With r2SCAN+rVV10, we obtain for Ti-site-substituted SrTiO3 in the perovskite structure (1 Zr per 4 f.u.) (film orientation: (001), biaxial strain: -1%, SG: P1) (remark: not checked against measurements; for one orientation of the dopants) an effective coordination number of Zr of 6, a largest displacement of Zr from its ideal site of 0.03 Å, a mean bond length of Ti of 1.947 Å, a shortest bond of Ti of 1.849 Å, an effective coordination number of Ti of 5.8 and a largest displacement of Ti from its ideal site of 0.14 Å.